Calculated properties

At the SOGGA11 level, MnHf₂O₃ in P6̄2c shows a density of states within about 0.4 eV of the Fermi level of 0.319 states/eV per atom, a largest spin moment on one atom of 3.619 μB and an energy of mixing from HfO and MnO in the P-62m structure of -48.08 meV/atom.
At the DFT-HSE06 level, W incorporated on the Sc sublattice in NiAs-type ScTe in P6₃/mmc (dopant: W, 12.5%) shows a density of states within about 0.4 eV of the Fermi level of 0.503 states/eV per atom.
At the DFT-PBEsol level, Li incorporated on the Cu sublattice in Cu₂Pt₇ in P3̄1m (1/6 substitution) shows a density of states within about 0.4 eV of the Fermi level of 1.038 states/eV per atom.
According to DFT-HSE06, Sn₄Au₄Cu₃In in C2/m has a density of states within about 0.4 eV of the Fermi level of 0.293 states/eV per atom.
According to DFT-r2SCAN, Sc4Te4Se in C2/m has a density of states within about 0.4 eV of the Fermi level of 0.460 states/eV per atom.
According to DFT-HSE06, In incorporated on the Ga sublattice in GaZn₃Ca in I4mm (1/5 substitution) has a density of states within about 0.4 eV of the Fermi level of 0.354 states/eV per atom.
According to DFT-r2SCAN, a neutral Ir-site vacancy (13-fold site) in Al₂Ir₃Ta in P4/mmm (supercell of 24 atoms) has a density of states within about 0.4 eV of the Fermi level of 0.324 states/eV per atom.
At the DFT-r2SCAN level, neutral interstitial Cu in Ni₅O₈ in R3̄m (supercell of 26 atoms) (remark: doubtful) shows a density of states within about 0.4 eV of the Fermi level of 0.208 states/eV per atom, a spin polarisation near the Fermi level of 81.22 %, a net spin moment of the cell of 9 μB and a largest spin moment on one atom of 1.646 μB.
At the HSEsol level, Li incorporated on the Zn sublattice in ZnRh₃Ca₂ in R3̄m (1/4 substitution) shows a density of states within about 0.4 eV of the Fermi level of 0.453 states/eV per atom.
At the BEEF-vdW level, Hf2Fe12P7 in P-6 shows a density of states within about 0.4 eV of the Fermi level of 0.774 states/eV per atom, a spin polarisation near the Fermi level of 7.67 % and a largest spin moment on one atom of 0.908 μB.
According to DFT-r2SCAN, Ru2NiGa3 in P4/mmm has a density of states within about 0.4 eV of the Fermi level of 0.552 states/eV per atom.
According to r²SCAN+SOC, CuBa₂O₃ in Immm has a density of states within about 0.4 eV of the Fermi level of 0.122 states/eV per atom.
According to DFT-HSE06, a neutral Ir-site vacancy in NiIrGe₂Si₂ in R3̄m (supercell of 24 atoms) has a density of states within about 0.4 eV of the Fermi level of 0.258 states/eV per atom.
According to rSCAN, a neutral Mg-on-Sr antisite in Sr3MgP in Pm-3m (40-atom cell) has a density of states within about 0.4 eV of the Fermi level of 0.817 states/eV per atom.
According to MS1, Ga substituting for Co in MnRhCoGe in F-43m (25% Ga) has a density of states within about 0.4 eV of the Fermi level of 0.319 states/eV per atom, a spin polarisation near the Fermi level of 40.66 %, a net spin moment of the cell of 19.95 μB and a largest spin moment on one atom of 3.600 μB.
At the DFT-HSE06 level, Pt incorporated on the Cu sublattice in Sn₄InCu₂Au in P3̄m1 (1/8 substitution) shows a density of states within about 0.4 eV of the Fermi level of 0.370 states/eV per atom.